## trigonal Zn2PCl [No. 156]
MACE-MPA-0+D3(BJ) (machine-learned potential) results
minimum optical phonon frequency ω_min at the Γ point (imaginary modes negative): -55.65 1/cm

## MgZnO2 [Cm]
MACE-MPA-0 (machine-learned potential) results
minimum optical phonon frequency ω_min at the Γ point (imaginary modes negative): 107.0 1/cm